First-principles data

Q: What does mBEEF give for a neutral vacant niobium site (Va_Nb) (16-fold site) in Nb4SiC2 (#63) (42-atom supercell, elemental reference states) (remark: doubtful: it includes the strain energy of another functional's geometry)?
A: The defect formation energy is 3.1 eV.

Q: What does DFT-LDA give for a neutral Cu vacancy in CuAl7 (P1) (32-atom cell, Cu-rich) (remark: doubtful: it includes the strain energy of another functional's geometry)?
A: The defect formation energy is 0.9 eV.

Task: estimate the rev-vdW-DF2 result for a neutral carbon interstitial defect (C_i) in Au3In4Sn2 (#119) (45-atom supercell, elemental reference states) (remark: doubtful: it includes the strain energy of another functional's geometry).
Answer: defect formation energy 4.1 eV

Q: What does optB88-vdW give for a neutral La vacancy (11-fold site) in La2AgGa2 (C2/m) (30-atom cell, from the pure elements) (remark: doubtful: it includes the strain energy of another functional's geometry)?
A: The defect formation energy is 2.7 eV.

Task: estimate the SevenNet-l3i5 (machine-learned potential) result for a neutral vacant vanadium site (Va_V) (site 1 of 4) in V15Rh (#221) (Rh-rich limit, 32-atom supercell).
Answer: defect formation energy 2.6 eV

Q: What does DFT (PBEsol) give for the neutral strontium self-interstitial (Sr_i) in SrCu3Ge2 (#194) (36-atom supercell, elemental reference states)?
A: The defect formation energy is 2.2 eV.

Q: What does r2SCAN meta-GGA give for a neutral Si-on-Zn antisite in CaAgZnSi2 (I-4m2) (25-atom cell, from the pure elements)?
A: The defect formation energy is 1.2 eV.

Task: estimate the DFT (PBEsol) result for a neutral vacant aluminum site (Va_Al) (site 2 of 3) in ordered In0.2Ga0.2Al0.6P (#1) (40-atom supercell, elemental reference states) (remark: doubtful).
Answer: defect formation energy 4.9 eV